CaZn2GeSi (space group I-4m2); GGA-PBEsol; ρλ along the c-axis 117.1 10⁻¹⁶ Ω m²
rhombohedral Li₂B (space group R3̄m), on the lattice of Mg2B; r2SCAN meta-GGA; ρλ along the c-axis 32.06 10⁻¹⁶ Ω m²
YGa2Si2 (space group P-3m1); GGA-PBEsol (remark: doubtful); ρλ along the c-axis 38.32 10⁻¹⁶ Ω m²
trigonal Ta₂V₂CN (space group P3m1); r2SCAN meta-GGA; ρλ along the c-axis 12.10 10⁻¹⁶ Ω m²
tetragonal Ru₂AuAl₃ (space group P4/mmm), on the lattice of Ru2CuAl3; GGA-PBEsol; ρλ along the c-axis 22.52 10⁻¹⁶ Ω m²
tetragonal Zn₄Si (space group I4̄2m); r2SCAN meta-GGA; ρλ along the c-axis 11.38 10⁻¹⁶ Ω m²
BaZn2AgGe (space group I4mm); r2SCAN meta-GGA; ρλ along the c-axis 17.76 10⁻¹⁶ Ω m²
tetragonal Rh₂AlB₂ (space group I4/mmm); r²SCAN+D3(BJ)-ATM; ρλ along the c-axis 31.42 10⁻¹⁶ Ω m²
tetragonal Ta₂TiNi (space group P4mm); GGA-PBEsol; ρλ along the c-axis 21.45 10⁻¹⁶ Ω m²
ThCr2Si2-type SrCo₂Si₂ (space group I4/mmm); r2SCAN meta-GGA; ρλ along the c-axis 17.36 10⁻¹⁶ Ω m²
tetragonal Cd₃Zr (space group P4/mmm); GGA-PBEsol (remark: doubtful); ρλ along the c-axis 22.43 10⁻¹⁶ Ω m²
trigonal MgAu₂ZnAl (space group P3m1); r2SCAN meta-GGA; ρλ along the c-axis 15.57 10⁻¹⁶ Ω m²
trigonal GaAlNAs (space group P3m1); GGA-PBEsol; ρλ along the c-axis 78.46 10⁻¹⁶ Ω m²; average Fermi velocity 3.959 10⁵ m/s
tetragonal HfTaV₂Ge₂ (space group P4mm); r2SCAN meta-GGA; ρλ along the c-axis 37.94 10⁻¹⁶ Ω m²
CaZnGe (space group P63/mmc), on the lattice of CaZnSi; r2SCAN meta-GGA; ρλ along the c-axis 88.48 10⁻¹⁶ Ω m²
tetragonal NaGa₄ (space group I4/mmm); r2SCAN meta-GGA; ρλ along the c-axis 65.97 10⁻¹⁶ Ω m²
tetragonal La₂SrIn (space group P4/mmm); GGA-PBEsol; ρλ along the c-axis 28.08 10⁻¹⁶ Ω m²
Au2AgSb2Sn (space group P-4m2); r2SCAN meta-GGA; ρλ along the c-axis 15.51 10⁻¹⁶ Ω m²
tetragonal Ti₄CuAg (space group P4/mmm); r2SCAN meta-GGA; ρλ along the c-axis 23.87 10⁻¹⁶ Ω m²
tetragonal RhIr₂Al₃ (space group P4/mmm), on the lattice of RhNi2Al3; r2SCAN meta-GGA; ρλ along the c-axis 25.41 10⁻¹⁶ Ω m²
trigonal LaScPt₂Ga₂ (space group P3̄m1); r2SCAN meta-GGA; ρλ along the c-axis 13.69 10⁻¹⁶ Ω m²
Y2NiZnC (space group P4/mmm); r2SCAN meta-GGA; ρλ along the c-axis 10.47 10⁻¹⁶ Ω m²
trigonal TaW₅ (space group P3̄m1); r2SCAN meta-GGA; ρλ along the c-axis 10.62 10⁻¹⁶ Ω m²
BaZn2Al2 (space group P4/mmm); r2SCAN meta-GGA; ρλ along the c-axis 20.66 10⁻¹⁶ Ω m²